Calculated properties

PtIn2 [Fm-3m] by HSE06 hybrid DFT (remark: doubtful: it includes the strain energy of another functional's geometry) -> formation energy per atom -0.63 eV per atom
WC-type RuB by RPA@r2SCAN -> formation energy per atom -0.30 eV per atom
VAu2 intermetallic [Immm, no. 71] by r2SCAN meta-GGA (remark: doubtful: it relaxed to a cell whose proportions differ from the given one's by over 8%) -> formation energy per atom -0.13 eV per atom
InGa3N2As2 [P-4m2] by PET-OMat-S (machine-learned potential) -> formation energy per atom -0.07 eV per atom
V4PdIn [Cmmm] by vdW-DF-cx (remark: doubtful: it includes the strain energy of another functional's geometry) -> formation energy per atom -0.11 eV per atom
zeta-phase Ta4C3 by DFT-LDA (remark: doubtful: it includes the strain energy of another functional's geometry) -> formation energy per atom -0.73 eV per atom
silver indium sulfide (AgInS2) [R-3m, no. 166] by HSE06 hybrid DFT -> formation energy per atom -0.47 eV per atom
Ta2CSeTe, nanosheet by HSE06+D3(BJ) (remark: doubtful: it includes the strain energy of another functional's geometry) -> formation energy per atom -0.65 eV per atom
zirconium copper arsenide (Zr2CuAs2) [P63/mmc, no. 194] by MS2 (remark: doubtful: it includes the strain energy of another functional's geometry) -> formation energy per atom -0.89 eV per atom
strontium cadmium antimonide (SrCdSb2) [P4/nmm, no. 129] by PBEsol+D3(BJ) -> formation energy per atom -0.62 eV per atom
Ti6SnPb intermetallic [Pm-3, no. 200], SL with (m, n) = (1, 1) by HSE06 hybrid DFT -> formation energy per atom -0.18 eV per atom
CuIrAl4 intermetallic [P4/mmm, no. 123], SL with (m, n) = (1, 1) by DFT-LDA -> formation energy per atom -0.42 eV per atom